At the DFT (PBEsol) level, TiN in Pm-3m, No. 221 shows a VRH Poisson's ratio of 0.321, a longitudinal sound velocity vl (polycrystalline) of 8.708 km s⁻¹, a transverse wave speed cT in a polycrystalline solid of 4.468 km s⁻¹ and an elastic-constant Debye temperature TD of 662.4 K. As measured, TiN (B1, Fm-3m) has a Debye temperature of 636 K (calorimetric, computed per mole of metal atoms only, low-temperature specific heat). As measured, TiN (Fm-3m) has a Poisson's ratio of 0.25, a longitudinal speed of sound of 9.4 km/s (Brillouin scattering) and a transverse speed of sound of 5.72 km/s (Brillouin scattering).